DFT results

Crystal & System & Theory & Remark & Result \\
\hline
amorphous gallium-zinc oxide (1:2 Ga:Zn) & O atom (bonded to 2 Ga and 2 Zn; 2.80 Å from the defect) at an O vacancy (charge +2; the missing O was bonded to 1 Ga and 3 Zn; nearest metals Zn at 2.1 Å, Ga at 2.3 Å, Zn at 2.5 Å, Zn at 2.7 Å and Zn at 2.9 Å) & HSE06 on r²SCAN geometries & such values missed their lab check; a learned potential made the glass; includes a lasting rearrangement of the glass & ¹⁷O quadrupole coupling constant (C_Q) -3.97 MHz \\
amorphous gallium-zinc oxide (2:1 Ga:Zn) & O atom (bonded to 3 Ga; 3.21 Å from the defect) at interstitial H (charge -1; as a hydroxyl; nearest metals Ga at 2.4 Å, Ga at 2.4 Å, Ga at 2.7 Å, Zn at 2.8 Å and Ga at 3.1 Å) & DFT (r2SCAN) & such values missed their lab check; a learned potential made the glass; metals trap two of the electrons; includes a lasting rearrangement of the glass & ¹⁷O quadrupole coupling constant (C_Q) 5.62 MHz; quadrupolar asymmetry parameter η$_Q$ 0.34 \\
amorphous gallium-zinc oxide (1:5 Ga:Zn) & O atom (bonded to 1 Ga and 3 Zn at 1.87 to 2.09 Å) (the higher in coupling of 2 such), melt-quench model no. 4, without defects & HSE06 on r²SCAN geometries & such values missed their lab check; a learned potential made the glass; the sign means little, as η is near 1 & ¹⁷O quadrupole coupling constant (C_Q) 2.82 MHz \\
amorphous indium-gallium oxide (1:2 In:Ga) & O atom (bonded to 3 Ga at 1.85 to 2.02 Å), melt-quench model no. 7, without defects & DFT (r2SCAN) & such values missed their lab check; a learned potential made the glass & ¹⁷O quadrupole coupling constant (C_Q) 6.20 MHz; quadrupolar asymmetry parameter η$_Q$ 0.10 \\
amorphous In-Ga-Zn oxide (In:Ga:Zn = 10:1:1) & O atom (bonded to 4 In at 2.12 to 2.24 Å) (the higher in coupling of 2 such), defect-free, quenched sample 5 & HSE06 on r²SCAN geometries & such values missed their lab check; a learned potential made the glass & ¹⁷O quadrupole coupling constant (C_Q) 1.88 MHz \\
amorphous gallium-zinc oxide (5:1 Ga:Zn) & O atom (bonded to 3 Ga; 2.81 Å from the defect) at an O vacancy (charge 0; the missing O was bonded to 2 Ga and 1 Zn; nearest metals Zn at 1.6 Å, Ga at 1.7 Å, Ga at 1.7 Å, Ga at 3.2 Å and Ga at 3.7 Å) & HSE06 on r²SCAN geometries & such values missed their lab check; a learned potential made the glass & ¹⁷O quadrupole coupling constant (C_Q) 4.93 MHz \\
InGaZnO$_4$ (amorphous) & O atom (bonded to 1 In, 1 Ga and 2 Zn; 2.81 Å from the defect) at an O vacancy with one H 2.7 Å away (charge -1; as H on metal; the missing O was bonded to 1 In and 3 Zn; the metals nearest to the vacant site are In at 1.4 Å, Zn at 2.2 Å, Zn at 2.4 Å, Zn at 3.0 Å and In at 3.2 Å) & LAK on r²SCAN geometries & such values missed their lab check; a learned potential made the glass; metals trap two of the electrons, and in HSE06 such forms are almost never as stable as charge +1; includes a lasting rearrangement of the glass & ¹⁷O quadrupole coupling constant (C_Q) -3.09 MHz \\
amorphous In-Ga oxide (In:Ga = 3:1) & O atom (bonded to 4 In; 3.64 Å from the defect) at an O vacancy with one H 2.3 Å away (charge -1; as H on metal; the missing O was bonded to 4 In; the metals nearest to the vacant site are Ga at 1.6 Å, In at 2.2 Å, In at 2.3 Å, In at 2.6 Å and In at 3.7 Å) & LAK on r²SCAN geometries & such values missed their lab check; a learned potential made the glass; it may ionize in a larger cell; metals trap two of the electrons, and in HSE06 such forms are almost never as stable as charge +1 & ¹⁷O quadrupole coupling constant (C_Q) 2.65 MHz \\
amorphous In-Zn oxide (In:Zn = 5:1) & O atom (bonded to 2 In and 2 Zn; 3.75 Å from the defect) at an O vacancy holding one H (charge +1; as H on metal; the missing O was bonded to 3 In and 1 Zn; nearest metals In at 1.8 Å, In at 2.0 Å, Zn at 2.2 Å, In at 2.4 Å and In at 3.4 Å) & LAK on r²SCAN geometries & such values missed their lab check; a learned potential made the glass; includes a lasting rearrangement of the glass & ¹⁷O quadrupole coupling constant (C_Q) 1.80 MHz \\
In-Ga-Zn oxide (amorphous, 1:3:2 metal atomic ratio) & O atom (bonded to 1 Ga and 3 Zn; 2.73 Å from the defect) at an O vacancy holding two H (charge +2; as one H on metal and a hydroxyl; the missing O was bonded to 1 Ga and 3 Zn; nearest metals Zn at 1.8 Å, Zn at 1.9 Å, Ga at 2.2 Å, Zn at 2.9 Å and Ga at 3.3 Å) & HSE06 on r²SCAN geometries & such values missed their lab check; a learned potential made the glass & ¹⁷O quadrupole coupling constant (C_Q) 3.27 MHz \\
amorphous indium-zinc oxide (1:1 In:Zn) & O atom (neighbours Zn at 1.92 Å (which has 3 O), In at 2.21 Å (6 O), In at 2.22 Å (5 O), In at 2.48 Å (4 O); 2.47 Å from the defect) at an O vacancy holding one H (charge +1; as H on metal; the missing O was bonded to 1 In and 2 Zn; nearest metals Zn at 1.8 Å, In at 2.1 Å, Zn at 2.4 Å, Zn at 3.4 Å and Zn at 3.5 Å) & HSE06 on r²SCAN geometries & such values missed their lab check; a learned potential made the glass; the structure isn't a minimum in HSE06 & ¹⁷O quadrupole coupling constant (C_Q) -3.09 MHz; quadrupolar asymmetry parameter η$_Q$ 0.36 \\
amorphous indium-zinc oxide (1:3 In:Zn) & O atom (bonded to 1 In and 3 Zn at 1.96 to 2.41 Å), melt-quench model no. 6, without defects & DFT (r2SCAN) & such values missed their lab check; a learned potential made the glass & ¹⁷O quadrupole coupling constant (C_Q) -3.82 MHz; quadrupolar asymmetry parameter η$_Q$ 0.88 \\
In-Ga-Zn oxide (amorphous, 2:1:2 metal atomic ratio) & O atom (bonded to 1 In, 1 Ga and 2 Zn at 1.98 to 2.13 Å), melt-quench model no. 6, without defects & DFT (r2SCAN) & such values missed their lab check; a learned potential made the glass & ¹⁷O quadrupole coupling constant (C_Q) -2.35 MHz; quadrupolar asymmetry parameter η$_Q$ 0.67 \\
amorphous indium-gallium oxide (1:1 In:Ga) & O atom (bonded to 2 In and 1 Ga; 3.47 Å from the defect) at interstitial H (charge -1; as a hydroxyl; nearest metals Ga at 2.3 Å, In at 2.6 Å, In at 2.7 Å, Ga at 2.7 Å and Ga at 2.7 Å) & HSE06 on r²SCAN geometries & such values missed their lab check; a learned potential made the glass; metals trap two of the electrons, and in HSE06 such forms are almost never as stable as charge +1; includes a lasting rearrangement of the glass & ¹⁷O quadrupole coupling constant (C_Q) 3.02 MHz \\
In-Ga-Zn oxide (amorphous, 2:3:1 metal atomic ratio) & O atom (bonded to 2 Ga and 1 Zn at 1.85 to 2.01 Å), melt-quench model no. 5, without defects & DFT (r2SCAN) & such values missed their lab check; a learned potential made the glass & ¹⁷O quadrupole coupling constant (C_Q) 6.07 MHz; quadrupolar asymmetry parameter η$_Q$ 0.79 \\
amorphous indium-gallium oxide (1:5 In:Ga) & O atom (bonded to 1 In and 2 Ga; 3.69 Å from the defect) at interstitial H (charge -1; as a hydroxyl; nearest metals Ga at 2.2 Å, Ga at 2.3 Å, In at 2.7 Å, Ga at 3.3 Å and Ga at 3.6 Å) & DFT (r2SCAN) & such values missed their lab check; a learned potential made the glass; the structure isn't a minimum in HSE06; it may ionize in a larger cell; metals trap two of the electrons, and in HSE06 such forms are almost never as stable as charge +1 & ¹⁷O quadrupole coupling constant (C_Q) 4.10 MHz; quadrupolar asymmetry parameter η$_Q$ 0.74 \\
amorphous indium-zinc oxide (1:2 In:Zn) & O atom (bonded to 2 In and 2 Zn; 3.80 Å from the defect) at interstitial H (charge -1; as a hydroxyl; nearest metals Zn at 2.2 Å, Zn at 2.4 Å, Zn at 2.5 Å, In at 2.7 Å and In at 2.7 Å) & DFT (r2SCAN) & such values missed their lab check; a learned potential made the glass; metals trap two of the electrons, and in HSE06 such forms are almost never as stable as charge +1; includes a lasting rearrangement of the glass & ¹⁷O quadrupole coupling constant (C_Q) 1.39 MHz; quadrupolar asymmetry parameter η$_Q$ 0.32 \\
In-Ga-Zn oxide (amorphous, 1:1:2 metal atomic ratio) & O atom (bonded to 1 In, 1 Ga and 1 Zn; 2.91 Å from the defect) at an O vacancy holding one H (charge -1; as H on metal; the missing O was bonded to 1 In, 1 Ga and 1 Zn; nearest metals Ga at 1.7 Å, In at 2.2 Å, Zn at 2.4 Å, Zn at 3.1 Å and Zn at 3.2 Å) & DFT (r2SCAN) & such values missed their lab check; a learned potential made the glass; it may ionize in a larger cell; metals trap two of the electrons, and in HSE06 such forms are almost never as stable as charge +1 & ¹⁷O quadrupole coupling constant (C_Q) 5.58 MHz; quadrupolar asymmetry parameter η$_Q$ 0.57 \\
amorphous indium-zinc oxide (2:1 In:Zn) & O atom (bonded to 4 In; 2.81 Å from the defect) at an O vacancy (charge 0; the missing O was bonded to 3 In; nearest metals In at 1.3 Å, In at 1.7 Å, In at 3.4 Å, Zn at 3.5 Å and In at 3.5 Å) & LAK on r²SCAN geometries & such values missed their lab check; a learned potential made the glass; the structure isn't a minimum in HSE06; it may ionize in a larger cell; includes a lasting rearrangement of the glass & ¹⁷O quadrupole coupling constant (C_Q) 2.76 MHz \\
amorphous In-Ga-Zn oxide (In:Ga:Zn = 3:2:1) & O atom (bonded to 2 In and 1 Ga; to 2 In and 2 Ga without the defect; 3.67 Å from the defect) at interstitial H (charge +1; as a hydroxyl; nearest metals Ga at 2.3 Å, Zn at 2.5 Å, Ga at 2.7 Å, In at 2.7 Å and Ga at 3.0 Å) & DFT (r2SCAN) & such values missed their lab check; a learned potential made the glass & ¹⁷O quadrupole coupling constant (C_Q) 4.32 MHz; quadrupolar asymmetry parameter η$_Q$ 0.54 \\
amorphous indium-gallium oxide (2:1 In:Ga) & O atom (bonded to 4 In at 2.09 to 2.29 Å), melt-quench model no. 7, without defects & DFT (r2SCAN) & such values missed their lab check; a learned potential made the glass & ¹⁷O quadrupole coupling constant (C_Q) 2.82 MHz; quadrupolar asymmetry parameter η$_Q$ 0.88 \\
amorphous indium-zinc oxide (1:5 In:Zn) & O atom (bonded to 4 Zn at 1.92 to 2.03 Å) (the higher in coupling of 2 such), melt-quench model no. 3, without defects & HSE06 on r²SCAN geometries & such values missed their lab check; a learned potential made the glass; the sign means little, as η is near 1 & ¹⁷O quadrupole coupling constant (C_Q) -1.70 MHz \\
In-Ga-Zn oxide (amorphous, 1:4:1 metal atomic ratio) & O atom (bonded to 2 Ga and 1 Zn; 3.93 Å from the defect) at interstitial H (charge +1; as a hydroxyl; nearest metals Ga at 2.2 Å, Zn at 2.4 Å, Ga at 2.7 Å, In at 2.8 Å and In at 2.9 Å) & LAK on r²SCAN geometries & such values missed their lab check; a learned potential made the glass & ¹⁷O quadrupole coupling constant (C_Q) 4.70 MHz \\
amorphous gallium-zinc oxide (1:1 Ga:Zn) & O atom (bonded to 2 Ga and 1 Zn at 1.83 to 1.97 Å), melt-quench model no. 7, without defects & HSE06 on r²SCAN geometries & such values missed their lab check; a learned potential made the glass & ¹⁷O quadrupole coupling constant (C_Q) 5.91 MHz \\
In-Ga-Zn oxide (amorphous, 3:1:2 metal atomic ratio) & O atom (bonded to 3 In and 1 Zn; 2.38 Å from the defect) at an O vacancy (charge +2; the missing O was bonded to 2 In, 1 Ga and 1 Zn; nearest metals In at 1.9 Å, Ga at 2.0 Å, In at 2.6 Å, In at 2.9 Å and Zn at 3.2 Å) & HSE06 on r²SCAN geometries & such values missed their lab check; a learned potential made the glass; includes a lasting rearrangement of the glass & ¹⁷O quadrupole coupling constant (C_Q) 1.02 MHz \\
In-Ga-Zn oxide (amorphous, 5:1:6 metal atomic ratio) & O atom (bonded to 2 In and 2 Zn; 2.66 Å from the defect) at interstitial H (charge -1; as H on metal; nearest metals Zn at 1.6 Å, In at 2.6 Å, Zn at 2.7 Å, Ga at 3.1 Å and Zn at 3.1 Å) & HSE06 on r²SCAN geometries & such values missed their lab check; a learned potential made the glass; usually not the lowest form at this charge; includes a lasting rearrangement of the glass & ¹⁷O quadrupole coupling constant (C_Q) 5.78 MHz \\
In-Ga-Zn oxide (amorphous, 1:3:6 metal atomic ratio) & O atom (bonded to 1 In, 1 Ga and 1 Zn; 3.07 Å from the defect) at an O vacancy holding one H (charge -1; as H on metal; the missing O was bonded to 1 In, 1 Ga and 2 Zn; nearest metals Zn at 1.5 Å, Ga at 1.7 Å, Zn at 2.0 Å, In at 2.6 Å and Ga at 3.5 Å) & HSE06 on r²SCAN geometries & such values missed their lab check; a learned potential made the glass; metals trap two of the electrons, and in HSE06 such forms are almost never as stable as charge +1; the sign means little, as η is near 1 & ¹⁷O quadrupole coupling constant (C_Q) 4.52 MHz \\
In$_2$O$_3$ (amorphous) & O atom (bonded to 3 In; 2.75 Å from the defect) at an O vacancy holding two H (charge +2; as one H on metal and a hydroxyl; the missing O was bonded to 4 In; nearest metals In at 2.1 Å, In at 2.1 Å, In at 2.4 Å, In at 2.6 Å and In at 3.5 Å) & LAK on r²SCAN geometries & such values missed their lab check; a learned potential made the glass & ¹⁷O quadrupole coupling constant (C_Q) 4.45 MHz \\
In-Ga-Zn oxide (amorphous, 4:1:1 metal atomic ratio) & O atom (bonded to 3 In; 3.10 Å from the defect) at an O vacancy holding one H (charge +1; as H on metal; the missing O was bonded to 4 In; nearest metals In at 2.1 Å, In at 2.3 Å, In at 2.5 Å, In at 2.6 Å and Ga at 3.3 Å) & DFT (r2SCAN) & such values missed their lab check; a learned potential made the glass & ¹⁷O quadrupole coupling constant (C_Q) 6.10 MHz; quadrupolar asymmetry parameter η$_Q$ 0.21 \\
In-Ga-Zn oxide (amorphous, 2:1:3 metal atomic ratio) & O atom (bonded to 1 In, 2 Ga and 1 Zn; 3.32 Å from the defect) at two interstitial H from a split H2 (charge 0; as one H on metal and a hydroxyl; the metals nearest to either H are Zn at 1.7 Å, Zn at 1.8 Å, Zn at 2.2 Å, In at 2.6 Å and In at 2.8 Å) & HSE06 on r²SCAN geometries & such values missed their lab check; a learned potential made the glass & ¹⁷O quadrupole coupling constant (C_Q) 3.64 MHz \\
In-Ga-Zn oxide (amorphous, 5:1:3 metal atomic ratio) & O atom (of a hydroxyl; neighbours Ga at 1.87 Å (which has 4 O), In at 2.18 Å (5 O); H at 0.990 Å; 0.99 Å from the defect) at interstitial H (charge +1; as a hydroxyl; nearest metals In at 2.5 Å, Ga at 2.5 Å, Zn at 2.9 Å, In at 2.9 Å and In at 3.1 Å) & LAK on r²SCAN geometries & such values missed their lab check; a learned potential made the glass; includes a lasting rearrangement of the glass & ¹⁷O quadrupole coupling constant (C_Q) 4.74 MHz; quadrupolar asymmetry parameter η$_Q$ 0.87 \\